Calculations on bilayer NbS3 with r2SCAN+rVV10 yield a normal stiffness K_n of 60.0 GPa/nm, a shear stiffness per unit area of 18.9 GPa/nm and an interlayer gap d_gap (nucleus to nucleus) of 2.857 angstrom.
With r2SCAN, we obtain for the a-HfO2/crystalline Sc3Zr interface, interfacial oxygen 4.5 nm⁻² (remark: a learned potential made the glass; this method failed its lab check) a Φ_m,eff of 3.418 eV.
Calculations on the a-Al2O3/crystalline WC interface, interfacial oxygen 2 nm⁻² with r2SCAN (remark: a learned potential made the glass; this method failed its lab check) yield a Φ_m,eff of 5.019 eV.
Calculations on an a-Al0.6Hf0.4O1.7/GaP gate stack with dielectric-dependent PBE0 (remark: a learned potential made the glass; this method failed its lab check) yield a computed electronic band gap of the insulating layer of 6.811 eV.
Calculations on the interface between Hf2Ni and Ga2AsSb (001) with r2SCAN with HSE06 band edges (remark: this method failed its lab check) yield a Schottky barrier height for electrons of 0.09 eV and a Schottky barrier height for holes of 0.32 eV.
Calculations on the tetragonal AgIn5Se8 (001)/tetragonal AlInP2 (100) [zincblende (110)] heterointerface with r2SCAN+rVV10 with HSE06 band edges yield a valence band step from AlInP2 to AgIn5Se8 of -0.02 eV and a conduction band step from AlInP2 to AgIn5Se8 of -1.03 eV.
Calculations on I-42m Cu2ZnGeS4(001) on I41/a SrWO4(001) with r2SCAN+rVV10 yield a work of separation W_sep of 0.67 J/m^2, a minimum distance across the interface d_min of 2.22 angstrom and an interface dipole potential of 0.63 eV.
With HSE06, we obtain for the zinc-blende AlSb (110)/cubic GaSb (110) heterointerface a valence band step from GaSb to AlSb of -0.40 eV. As measured, the interface of GaSb with AlSb has a valence band offset of 0.4 eV (GaSb's edge is the higher, superlattice).
With r2SCAN, we obtain for the a-HfSiO4/crystalline Ta3Ir interface, interfacial oxygen 7 nm⁻² (remark: a learned potential made the glass; this method failed its lab check) a Φ_m,eff of 4.592 eV.
Calculations on the cubic BaSnO3 (110)/perovskite LaLuO3 (100) heterointerface with r2SCAN+rVV10 with HSE06 band edges yield a valence band step from LaLuO3 to BaSnO3 of -0.30 eV and a conduction band step from LaLuO3 to BaSnO3 of -4.28 eV.
With r2SCAN+rVV10 with HSE06 band edges, we obtain for CuZn(110) on BeAl2O4(101) (olivine structure) a Schottky barrier height for electrons of 4.46 eV.
With r2SCAN+rVV10, we obtain for the cubic YbHg (100)/orthorhombic SiSe2 (010) interface a minimum distance across the interface d_min of 2.83 angstrom and an interface dipole potential of -1.33 eV.
With HSE06, we obtain for the tetragonal ZnGeP2 (100)/cubic CuCl (100) heterointerface, coincidence cell 2 (remark: this method missed its lab check) a valence band step from CuCl to ZnGeP2 of -0.46 eV and a conduction band step from CuCl to ZnGeP2 of -0.95 eV.
Calculations on Cu(001) on TaSi2(0001) (C40 structure) with r2SCAN+rVV10 yield a work of separation W_sep of 3.71 J/m^2, an adhesion energy W_ad (capped at twice the metal's surface energy) of 3.71 J/m^2, a Young contact angle θ_Y of 33 degrees and an interface spacing of 1.87 angstrom.
Calculations on R-3m Sb(0001) on Fm-3m Rb2PbCl6(111) with r2SCAN+rVV10 yield a minimum distance across the interface d_min of 2.78 angstrom and an interface dipole potential of -1.75 eV.
With r2SCAN+rVV10, we obtain for the cubic PbSe (100)/orthorhombic CaSO4 (010) interface a work of separation W_sep of 0.25 J/m^2, a minimum distance across the interface d_min of 2.92 angstrom and an interface dipole potential of 0.04 eV.
With r2SCAN, we obtain for the a-Al2O3/largely disordered IrSr interface, interfacial oxygen 4.5 nm⁻² (remark: a learned potential made the glass) a vacuum work function of the electrode cleaved from the insulator of 2.664 eV.
With r2SCAN with HSE06 band edges, we obtain for the interface between Er and AlP (001) (remark: this method failed a lab check: a barrier's change between two contacts on one III–V crystal; this method failed a lab check: a barrier's change between two nitrides or other such compounds on Si or Ge; 4f levels left out) a Schottky barrier height for electrons of 0.15 eV and a Schottky barrier height for holes of 2.11 eV.
Calculations on the interface between ScRu and Ga2AsSb (001) with r2SCAN with HSE06 band edges (remark: this method failed its lab check) yield a Schottky barrier height for electrons of -0.09 eV and a Schottky barrier height for holes of 0.50 eV.
With r2SCAN+rVV10, we obtain for NiAl (110) bonded to AlF3 (11−20) an interface spacing of 2.02 angstrom.
With a dielectric-dependent hybrid+SOC, we obtain for the Ba0.5Ca0.5Zr0.75Sn0.25O3–LaScO3 heterointerface, pseudomorphic on LaInO3(001) (remark: this method failed a lab check: barrier for electrons) a conduction band step from Ba0.5Ca0.5Zr0.75Sn0.25O3 to LaScO3 of 0.616 eV.
With r2SCAN with HSE06 band edges, we obtain for the interface between YB2 and AlP (001) (remark: this method failed its lab check) a Schottky barrier height for electrons of 0.71 eV and a Schottky barrier height for holes of 1.55 eV.
Calculations on the interface between YCu5 and InGaAs2 (001) with r2SCAN yield an energy per unit interface area of -0.09 J/m^2.
Calculations on the Hg0.375Cd0.625S0.3125Se0.6875–In0.0625Al0.9375P0.125Sb0.875 heterointerface, pseudomorphic on AlAs0.0625Sb0.9375(110) with HSE06+SOC yield a valence band step from In0.0625Al0.9375P0.125Sb0.875 to Hg0.375Cd0.625S0.3125Se0.6875 of -0.881 eV, a computed energy gap of Hg0.375Cd0.625S0.3125Se0.6875 of 0.808 eV and a computed energy gap of In0.0625Al0.9375P0.125Sb0.875 of 1.406 eV.